Within HSE, O substituting for F (site 2 of 2) in LiVF6 [C2/m] (4.17% O) is found to have a theoretical HOMO-LUMO gap of 3.199 eV, a total magnetization of the cell of 1 Bohr magnetons and a maximum spin magnetic moment on a single atom of 0.880 Bohr magnetons.
monoclinic Ag2ZnSnSTe3 [Cm, monoclinic] was studied in r²SCAN, where its theoretical HOMO-LUMO gap equals 0.111 eV.